1. TiTaZnC (R3m): DFT (r2SCAN) density of states within about 0.2 eV of the Fermi level 0.581 states/eV per atom, mean Fermi velocity 3.374 10⁵ m/s
2. MgNd2Ni2 (P4/mbm), (100) surface, 3.7 Å film: LDA+U density of states within about 0.2 eV of the Fermi level 0.701 states/eV per atom, spin polarisation near the Fermi level 16.00 %, largest spin moment on one atom 2.966 μB
3. Sc3CoAg2 (Cmmm, No. 65), (010) face, 6.8 Å thick layer: DFT-PBEsol (remark: doubtful) density of states within about 0.2 eV of the Fermi level 0.757 states/eV per atom
4. BaZn2Al (R-3m, No. 166), (11-20) face, 6.6 Å thick layer: HSE12s density of states within about 0.2 eV of the Fermi level 0.420 states/eV per atom
5. TiTaMn (I4mm, No. 107): DFT-PBEsol density of states within about 0.2 eV of the Fermi level 0.961 states/eV per atom, mean Fermi velocity 3.242 10⁵ m/s, shear modulus (Hill average) 76.70 GPa, Young's modulus (Hill average) 203.4 GPa, elastic constant C11 372.1 GPa, elastic constant C12 95.75 GPa
6. YAuBi2, (101)-oriented film, ~8 Å thick ({112} of the parent tetragonal lattice), outermost Bi replaced by P: DFT (r2SCAN) density of states within about 0.2 eV of the Fermi level 0.446 states/eV per atom
7. Mg3Y3Zn2Al (P-62m, No. 189): r²SCAN+SOC density of states within about 0.2 eV of the Fermi level 0.496 states/eV per atom
8. NiAgZn4, (100)-oriented film, ~13 Å thick ({001} of the parent tetragonal lattice), outermost Zn replaced by Cd: DFT-PBEsol density of states within about 0.2 eV of the Fermi level 0.388 states/eV per atom
9. Sc6Se5S (C2/m), (010) surface, 11.4 Å film: r²SCAN+D3(BJ) density of states within about 0.2 eV of the Fermi level 0.315 states/eV per atom
10. V3Cr (Immm, No. 71), (010) face, 6.2 Å thick layer: DFT (r2SCAN) density of states within about 0.2 eV of the Fermi level 1.379 states/eV per atom
11. Nb8Au (I4/mmm, No. 139), (100) face, 4.8 Å thick layer: optB88-vdW density of states within about 0.2 eV of the Fermi level 1.000 states/eV per atom
12. HfTi2C2N (I4mm): MS-PBEl density of states within about 0.2 eV of the Fermi level 0.240 states/eV per atom